HSE06 on r2SCAN+rVV10 geometries run on 2H-WSe2 (P63/mmc) substitutionally doped with tellurium to 6.7×10²⁰ cm⁻³ (2.08% of the selenium sites), bulk layered crystal, periodic array of neutral dopants, at the undoped r2SCAN+rVV10 lattice, no spin-orbit coupling (remark: not checked against measurements) finished: v_doped/v_undoped (conduction band velocity, supercell folding corrected, at the filling level for one electron per dopant) = 1, conduction-band spectral weight after unfolding, at the energy one electron per impurity atom would reach = 98 %, Te character of the CB (at E_F for 1 e⁻ per dopant) = 1.2 %, fraction of the conduction band on the replaced host atom prior to doping, at the filling level for one electron per dopant = 0.5 %
B3LYP-D4/C-PCM run on the first transition state in the aqueous cleavage of the Si-O bond of SiF3-OSiH3 (a cluster model of SiO2) by HF2⁻, 6 further explicit waters, etchant at 1 mol/L, associative path; at this point: Si-F forms and H transfer finished: Si(central)–O(leaving) bond length = 1.599 angstrom, magnitude of the imaginary vibrational frequency = 74 cm-1, r(Si–F, forming) = 2.398 angstrom, entering group–reaction centre–leaving group angle = 79 °
r2SCAN+rVV10 run on OH-covered amorphous SiO2 (4.1 nm⁻²), etch step (*O)2SiF2 + HF(g) → (*O)SiF3 + *OH (HF breaking the Si-O back bond), at a site where one Si atom starts bonded to F at 1.58, F at 1.58, O at 1.59, O at 1.61 Å, 1.45 nm² cell (remark: this method missed its lab check on barriers; one patch of a glass that a learned potential made; one site of one small amorphous model; the surface is metastable, as it has a lower form) finished: E_a from the adsorbed state = 1.06 eV
RPBE run on Si_Mo substitution at the coincidence-site-lattice interface between tetragonal MoSi2(110) and β-Si3N4(0001), one antisite atom per 0.53 nm², matched at 3:1 surface cells, rotated by 29.9°, Si3N4 strained by 3.1% and 2.8% (remark: not checked against measurements; an idealized interface, with no sites tried inside the Si3N4; the two sides sheared, so it depends on the coverage) finished: segregation energy at the most stable site, relative to a substitutional site in bulk MoSi2 (negative = favorable segregation) = -3.91 eV
r2SCAN+rVV10 run on m-HfO2(-111) chlorinated to 9.2 Cl per nm², reaction Hf(CF3COO)* + 3 Cl* → Hf vacancy + HfCl3(CF3COO)(g) at a top Hf atom (originally bonded to 4 O and 3 Cl), 1.31 nm² cell (remark: not checked against measurements; includes the strain of a crowded layer; may include a rearrangement of the surface) finished: energy cost of releasing the etch product from the surface into the gas phase = 2.46 eV
r²SCAN run on amorphous oxide of In and Ga in the atomic ratio 1:2, Ga atom (bonded to 4 O; to 5 O without the defect; 2.25 Å from the defect) at an O vacancy (charge +2; the missing O was bonded to 2 In and 2 Ga; nearest metals In at 2.0 Å, Ga at 2.3 Å, Ga at 2.4 Å, In at 2.5 Å and In at 3.5 Å) (remark: such values missed their lab check; a learned potential made the glass) finished: nuclear quadrupole coupling constant C_Q of ⁷¹Ga = -23.2 MHz, asymmetry η_Q of the quadrupole coupling tensor = 0.67
ωB97M(2) with measured sublimation enthalpies run on reaction MoO2Br2(g) + 5/3 BH3(g) → Mo(s) + 2/3 BBr3(g) + BH2OH(g) + H2O(g) (remark: the same calculation in ωB97M-V missed its lab check) finished: ΔH_r at 298 K = -2.71 eV
r²SCAN run on amorphous In-Ga-Zn oxide (In:Ga:Zn = 10:1:1), In atom (bonded to 5 O and 1 H; to 5 O without the defect; 1.99 Å from the defect) at an O vacancy holding one H (charge -1; as H on metal; the missing O was bonded to 3 In and 1 Zn; nearest metals In at 2.1 Å, In at 2.1 Å, Zn at 2.2 Å, In at 2.6 Å and Zn at 3.7 Å) (remark: not checked against measurements; a learned potential made the glass; it may ionize in a larger cell; metals trap two of the electrons, and in HSE06 such forms are almost never as stable as charge +1; without the cell's charged background, about 0.2 eV higher per unit of positive charge; with the core hole its sign may differ) finished: initial-state chemical shift of the In 1s binding energy from its mean in the defect-free film = -0.19 eV, In 1s BE shift (initial state only, same atom, defective minus pristine) = -0.37 eV